DFT results

PBEsol run on PbCo2V (Fm-3m) finished: lowest zone-center optical phonon frequency (negative if imaginary) = 177.1 cm^-1
PBEsol run on CaCu2SiTe4 (I-42m) finished: lowest zone-center optical phonon frequency (negative if imaginary) = 12.14 cm^-1